DFT results

gaseous ZrCl4(CO)⁻, doublet, anion of: carbonyltetrachlorozirconium | ωB97X-D3(BJ) | highest Hirshfeld spin population on one Cl atom 0.06 | Hirshfeld spin population on the carbonyl ligand 0.40
cubic indium oxide, C$_\text{O}$-N$_\text{O}$, charge +3, C1 symmetry, local vibrational mode: the highest of 7, shared by the defect's C and N | RPBE at r²SCAN's lattice (remark: its lab check passed, but had no case like this) | harmonic wavenumber 1491 cm-1
monoclinic HfO2 (P21/c), As on O's site, on the O site with 3 Hf neighbours at a mean 2.08 Å, net spin 0 μB at charge +3 and 1 μB at charge +2, in a metastable form at charge +3 | HISS (remark: it has rearranged away from the named sites; one charge is never the lowest (negative U)) | mass-weighted displacement ΔQ between the charge states (+3/+2) 5.74 amu^½ Å | largest displacement of an atom between the charge states (+3/+2) 0.51 Å
clean (110) facet of Mo, reaction HfCl4 → HfCl3* + Cl* at a full inhibitor layer of butanal (bound by butanal → C4H7O* + ½ H2; 5.9 per nm²), A = 1.54 nm² per cell | r²SCAN+rVV10 (remark: includes a rearrangement of the surface) | Bader charge of the reacting Mo atom at the transition state 0.04 e | Bader charge of the reacting Hf atom at the transition state 2.47 e | Bader charge of the reacting Cl atom at the transition state -0.70 e
alpha-aluminum fluoride, Ti$_\text{i}$ | r²SCAN with HSE06 band edges (remark: a lower state may be missing; the guest may have taken a host atom's site; the carriers may be the host's own; a charge may not be stable) | highest stable charge 4 e
monoclinic ordered Hf$_{0.5}$Zr$_{0.5}$O$_{2}$ (Pc), Ge$_\text{i}$ diffusion, an ordered alloy, path: the lowest for long-range travel along one line, charge 0 | r²SCAN (remark: not checked against measurements) | migration barrier 1.36 eV
rhombohedral indium gallium zinc oxide (ZnInGaO$_{4}$) (R3m), K$_\text{i}$, optimal growth conditions for doping, K at -1.24 eV on a chemical-potential scale where the pure element is 0 | r²SCAN with HSE06 band edges + a hydrogenic model with r²SCAN's band mass (remark: a lower state may be missing; not checked against measurements) | formation energy with Fermi level at valence band top (charge 0) 4.52 eV
extra F atom at the dangling bond of a Si atom bound to three C atoms in the vicinity of the Al$_{2}$O$_{3}$/4H-SiC(0001) interface, 0.9 Å from the Al$_{2}$O$_{3}$/4H-SiC(0001) Si-face interface (interface 1), on the 4H-SiC side | r²SCAN (remark: one site in one model; the site was built around H, so may be tight; a lower structure may be missing; not checked against measurements) | passivation reaction energy (negative if exothermic) exchanging atoms with F2 molecules (Fermi level at mid-gap of 4H-SiC) -5.49 eV | passivation reaction energy (negative if exothermic) from HF, releasing 1/2 H2 (Fermi level at mid-gap of 4H-SiC) -2.67 eV
diamond-cubic germanium (Fd$\bar{3}$m), Rh$_\text{Ge}$, at the measured lattice, charge -1, atom: Ge with 1 Rh at 2.34 Å and 3 Ge at 2.47 to 2.49 Å, 2.3 Å from the defect | HSE06 ΔSCF on r²SCAN geometries (remark: such values missed their lab check; one k-point can split like atoms by about 0.3 eV) | core-level Ge 2p binding-energy shift (relative to the perfect crystal) -0.34 eV
monoclinic zirconia, F$_\text{O}$, charge 0, spin 1/2, on the O site with 3 Zr at a mean 2.09 Å, about C1 symmetry, nucleus: Zr with 7 O at 2.07 to 2.29 Å, 3.32 Å from the atom with the most spin | HSE (remark: hardly checked against measurements for such a metal; much of the isotropic part may be the PAW potential's error; the isotropic part is numerically unsure by about 3 MHz; the orbital term is left out, and may be large; the isotropic part lacks core polarization) | isotropic ⁹¹Zr hyperfine coupling a 12.9 MHz
wurtzite BeO (P63mc), P on O's site, charge -1, no free-carrier scattering, 1e20 defects/cm³, averaged over directions | HSE06 (partly with r²SCAN force constants) + T-matrix and Boltzmann transport (remark: the same calculation in r2SCAN missed its lab check on dopants that give free carriers; the defect's scattering is probably a little low; the change in the bonds probably reaches beyond the atoms calculated) | reduction of the lattice thermal conductivity at 300 K 52 % | added thermal resistivity at 300 K 2.8 m K/kW
amorphous In-Zn oxide (In:Zn = 1:2), O atom (bonded to 1 In and 3 Zn; 3.71 Å from the defect) at interstitial H (charge -1; as a hydroxyl; nearest metals Zn at 2.4 Å, In at 2.4 Å, In at 2.8 Å, Zn at 3.0 Å and In at 3.0 Å) | LAK on r²SCAN geometries (remark: such values missed their lab check; a learned potential made the glass; it may ionize in a larger cell; metals trap two of the electrons, and in HSE06 such forms are almost never as stable as charge +1) | quadrupole coupling C_Q of ¹⁷O 2.60 MHz
orthorhombic Cs$_{5}$Cd$_{2}$Tl$_{11}$ (Amm2), r2SCAN-relaxed structure, a < c < b | r²SCAN+SOC | mean Fermi velocity 4.25 ×10⁵ m/s
low-k OSG Si-C hydrolysis (aqueous, ethylenediamine-assisted, cluster model SiF$_{3}$-CH$_{3}$), with 3 extra explicit water molecules and 1 M etchant, via an associative route | r²SCAN-D4/SMD//B3LYP-D4 (remark: this method missed its lab check) | Gibbs energy of the reactant complex relative to the separated reactants (25 °C) 29.3 kJ/mol | Gibbs energy of the first intermediate relative to the separated reactants (adduct, 25 °C) -25.1 kJ/mol | Gibbs energy of the second transition state relative to the separated reactants (Si-O forms and H transfer, 25 °C) 14.9 kJ/mol | Gibbs energy of the second intermediate relative to the separated reactants (adduct, 25 °C) 14.3 kJ/mol | Gibbs energy of the third transition state relative to the separated reactants (Si-C breaks and H transfer, 25 °C) 99.6 kJ/mol | Gibbs energy of the product complex relative to the separated reactants (25 °C) -124.9 kJ/mol
the reaction Al(C2H5)3* + ScCp2Cl* → Al(C2H5)3Cl* + ScCp2* on Al/Sc-terminated Al3Sc(111) | rev-vdW-DF2 (remark: this method missed its lab check) | activation barrier from the separately adsorbed reactants 0.80 eV
conversion of adsorbed CH$_{3}$C(CH)CHC(CH)CH$_{3}$ and adsorbed oxygen into adsorbed CH$_{3}$C(C)CHC(CH)CH$_{3}$ and adsorbed OH on Ru(10$\bar{1}$5) | RPBE//rev-vdW-DF2 | activation barrier from the separately adsorbed reactants 1.15 eV
the gas-phase dissociative ionization e⁻ + WCl5(OMe2) → WCl5⁺ + Me2O + 2 e⁻ | B2GP-PLYP-D3(BJ)//ωB97X-D3(BJ) (remark: not checked against measurements) | thermochemical threshold energy at 0 K 9.31 eV
adsorbed Br atom on the Si-terminated HfSi(210) surface (b < c < a) | optB88-vdW//rev-vdW-DF2 (remark: the same calculation in rev-vdW-DF2 missed its lab check on binding energies) | harmonic free energy of adsorption at 10 Pa (200 °C) -2.58 eV | harmonic free energy of adsorption at 10 Pa (300 °C) -2.38 eV | harmonic free energy of adsorption at 10 Pa (400 °C) -2.18 eV
dried amorphous SiO2, with strained, exposed Si and 1.4 free OH per nm², surface O atom (bonded to 2 Si, and to Ru of the adsorbate; 1.8 Å below the adsorbate-free surface's top heavy atom) beside intact adsorbed RuO4, coverage 0.69 per nm² | r²SCAN ΔSCF on r²SCAN+rVV10 geometries (remark: its lab check passed, but had no case like this; one small patch, and a learned potential made the glass; the surface is metastable, as it has a lower form) | core-level O 1s binding energy (from the vacuum level of the adsorbate-free surface, calibrated to one measured line) 537.45 eV | core-level O 1s binding-energy shift (relative to the substrate's own line) -0.72 eV | initial-state part of the O 1s shift (relative to the substrate's own line) 0.26 eV | final-state (screening) part of the O 1s shift (relative to the substrate's own line) -0.98 eV
antipolar o-HfO$_{2}$ (Pbca) with 12.5% Fe cation substitution compensated by 3.12% vacancies on the O sublattice, unstressed, disorder represented by a single Hf$_{28}$Fe$_{4}$O$_{62}$ quasirandom cell | HSE06 on r²SCAN+rVV10 geometries (remark: not checked against measurements; an electronic state is unsure) | highest filled level relative to the polar Pca21 phase's (aligned at the anions) -0.24 eV | lowest empty level relative to the polar Pca21 phase's (aligned at the anions) 0.04 eV
a-InGaZnO (In:Ga:Zn = 5:1:3), Zn atom (bonded to 4 O; to 5 O without the defect; 3.11 Å from the defect) at interstitial H (charge -1; as H on metal; nearest metals Zn at 1.7 Å, In at 1.8 Å, Zn at 2.6 Å, Zn at 3.1 Å and Ga at 3.2 Å) | HSE06 on r²SCAN geometries (remark: such values missed their lab check; a learned potential made the glass; usually not the lowest form at this charge) | quadrupole coupling C_Q of ⁶⁷Zn -19.3 MHz
pair of neutral V and Rb atoms in vacuum, minimum-energy electronic state among those found | scalar-relativistic r²SCAN | highest occupied orbital energy (0.6 Å apart) -4.41 eV | highest occupied orbital energy (0.7 Å apart) -4.13 eV | highest occupied orbital energy (0.8 Å apart) -4.44 eV | highest occupied orbital energy (0.9 Å apart) -4.58 eV | highest occupied orbital energy (1 Å apart) -4.48 eV | highest occupied orbital energy (1.1 Å apart) -4.44 eV
A-lanthanum oxide, Zr$_\text{La}$, M$_{tot}$ = 0 μ_B at q = +1, M$_{tot}$ = 1 μ_B at q = 0, metastable state at q = +1 | HSE | mass-weighted displacement ΔQ between the charge states (+1/0) 2.86 amu^½ Å | largest displacement of an atom between the charge states (+1/0) 0.13 Å
interstitial C at the coincidence interface of Si-terminated CoSi2(111) with Ti(0001), one solute atom per 0.86 nm², matched at 7:12 surface cells, rotated by 10.9°, Ti strained by -2.2% and -2.2% | r²SCAN (remark: this method missed its lab check; an idealized interface, with no sites tried inside the Ti; the partner has distorted; the fracture surfaces are metastable; the host has moments that may be an artifact; the interface was relaxed in a higher electronic state; the conductor would break within itself first) | Rice-Wang change in the work of separation per solute atom (negative if embrittling) (solute on the Ti fracture surface) 0.52 eV | change in the work of separation per area (solute on the Ti fracture surface) 0.10 J/m²
wurtzite AlN (P63mc), Na on Al's site, in its lowest form at each charge | r²SCAN (remark: not checked against measurements) | transition level above valence band (-1/-2) 1.39 eV | pressure coefficient of the transition level's height above the valence band (-1/-2) 3 meV/GPa | pressure coefficient of the transition level's depth below the conduction band (-1/-2) 39 meV/GPa
clean (111) facet of Cu, reaction Hf(NEtMe)4 → Hf(NEtMe)3* + NEtMe* (Hf(NEtMe)4 = tetrakis(ethylmethylamido)hafnium) at a full inhibitor layer of acetylacetone (enol) (bound by Hacac → C5H7O2* + ½ H2; 2.7 per nm²), less one molecule per cell,, A = 1.48 nm² per cell | optB88-vdW//r²SCAN+rVV10 (remark: not checked against measurements; an unconfirmed saddle; the inhibitors move aside, over an unknown barrier) | transition-state energy (relative to the separated reactants) 0.01 eV | activation barrier (from the adsorbed state) 1.45 eV | shift of the transition-state energy by the inhibitor (inhibited less uninhibited surface, each at its best site) 1.11 eV
hydrogenated amorphous SiCN with 39 atomic percent hydrogen (simulated as Si$_{36}$N$_{22}$C$_{28}$H$_{54}$), reaction Si-N + HCl → Si-Cl + H-N of one molecule with one Si-N bond, at one 1.79 Å bond picked for a low product and as typical, with the attacked Si bonded to 4 N, and the leaving N to 3 Si at angles of 112° and 127° to the bond | rev-vdW-DF2 on r²SCAN+rVV10 geometries (remark: the same calculation in r2SCAN+rVV10 missed its lab check on reaction energies; the glass is a bond-switching model) | reaction energy (from the free gas and the empty glass, negative if favourable) -1.45 eV
ε-Cu$_{3}$Sn (Pmmn), in the setting with a < b | HSE (remark: not checked against measurements) | ballistic conductance per area (across the (001) plane) 0.714 ×10¹⁵ S/m² | ballistic conductance per area (across the (100) plane) 0.733 ×10¹⁵ S/m² | ballistic conductance per area (across the (010) plane) 0.776 ×10¹⁵ S/m² | ballistic conductance per area (across the (110) plane) 0.778 ×10¹⁵ S/m² | ballistic conductance per area (across the (101) plane) 0.765 ×10¹⁵ S/m² | ballistic conductance per area (across the (011) plane) 0.738 ×10¹⁵ S/m²
adlayer of MoCp on Mo/N-terminated β-Mo2N(001), in-plane cell area 1.08 nm² | r²SCAN+rVV10//rev-vdW-DF2 (remark: not checked against measurements) | mean formation energy per adsorbate (0.9 per nm², against Mo(s), CH4(g) and H2(g)) 5.66 eV | mean formation energy per adsorbate (2.8 per nm², against Mo(s), CH4(g) and H2(g)) 5.33 eV | mean formation energy per adsorbate (3.7 per nm², against Mo(s), CH4(g) and H2(g)) 5.56 eV | mean formation energy per adsorbate (4.6 per nm², against Mo(s), CH4(g) and H2(g)) 5.88 eV
thermal ALD of NiAl on Al/Ni-terminated NiAl(110) from Ni(EtCp)2, then Al(CH3)2Cl, then H2, doses: 10 Pa for 2 s then 100 Pa for 10 s then 100 Pa for 10 s, with 5 s purges | a mean-field microkinetic model on rev-vdW-DF2 (worse than guessing on published processes) (remark: this model missed its lab check; growth from the precursor alone may be false; the model has no sink for the precursor's carbon, so any that stays limits growth; no growth of NiAl, with solid C favoured; that may be false, as this functional puts deposition too far uphill; the precursor alone deposits more if its residues can form a compound; a gap in growth may be false, as a full layer can jam in the model) | net Al growth per cycle (400 °C) 0.00 atoms/nm² | net Ni growth per cycle (400 °C) 0.00 atoms/nm²
lone Ir atom on a substrate-free pristine 1H-WSe$_{2}$ single layer | RPBE on r²SCAN+rVV10 geometries (remark: not checked against measurements; a trap on the path costs more to leave) | barrier to pass through the sheet from where it lands 1.71 eV
the aqueous reaction H4F2O3Si3 (SMILES F[Si]1(F)O[SiH2]O[SiH2]O1) + H3PO4 → SiF2(OP(O)(OH)2)(OSiH2OSiH2OH), undissociated molecules at 1 mol/L in pure water, no explicit solvent | ωB97M-V/SMD//B3LYP-D4 (remark: checked against only a few measurements) | Gibbs energy of reaction at 25 °C 13.8 kJ/mol | electronic energy of reaction -33.8 kJ/mol